DFT results

LDA gives WCo in P-6m2 a net spin moment of 0.14 Bohr magnetons per atom. r²SCAN gives MnFe2CoB2 in Cm (+0.8% biaxial strain in the (001) plane) a net spin moment of 1.53 Bohr magnetons per atom.